ordered Cs₂Cd₀.₅Zn₀.₅Ge (space group C2/m)
functional: DFT-HSE06
calculated Eg: 0.8 eV

carbon ditelluride (space group P4₁2₁2), at 2 GPa
functional: DFT-HSE06
calculated Eg: 0.4 eV

TaNiSi₂ (space group Cmcm)
functional: DFT-HSE06
calculated Eg: 0.0 eV

Nb₂Mn (space group I4/mmm)
functional: HSEsol+SOC
calculated Eg: 0.0 eV

MnPd₄CuGa₂ (space group P4/mmm), at 6 GPa
functional: v2-sregTM
calculated Eg: 0.0 eV

Co4CuSn5 (space group P4/mmm)
functional: PBEsol+DMFT
calculated Eg: 0.0 eV

GeSb₆S₁₀ (space group R3̄m)
functional: DFT-HSE06
calculated Eg: 0.8 eV

Y2AuPd3 (space group P4mm), +1.5% uniaxial strain along [100], other dimensions held
functional: HISS
calculated Eg: 0.0 eV

Cs₂Cu₂ZrTe₄ (space group C222)
functional: DFT-PBEsol
calculated Eg: 1.1 eV

Mo₂WIr₃AlGe₂ (space group Pm)
functional: DFT-HSE06
calculated Eg: 0.0 eV

CaLiP (space group P6₃/mmc)
functional: DD-RSH-CAM
calculated Eg: 1.9 eV

Rh₅Cu₃ (space group Cmmm)
functional: DFT-r2SCAN
calculated Eg: 0.0 eV